Simulation summary

Compound & Space group & Case & Functional & Remark & Result \\
\hline
bixbyite In2O3 & - & point defect Te_O, charge +2, atom: Te with 1 O at 1.97 Å and 5 In at 2.60 to 3.33 Å, part of the defect & r2SCAN ΔSCF & such values missed their lab check, which had only other elements & ΔE_B(Te 3d) relative to Te_O (q = 0) 2.35 eV; initial-state term of ΔE_B(Te 3d) (reference: Te on the O site, defect charge 0) 2.15 eV; final-state screening term in ΔE_B(Te 3d) relative to Te_O(q = 0) 0.20 eV \\
diamond cubic Si & Fd-3m & Sn on Si's site next to Te on Si's site, charge +2, atom: Te with 3 Si at 2.60 Å and 1 Sn at 2.83 Å, part of the defect & HSE06 ΔSCF on r2SCAN geometries & such values missed their lab check, which had only other elements; one k-point can split like atoms by about 0.3 eV & ΔE_B(Te 3d) relative to Te_Si (q = +2) -0.21 eV \\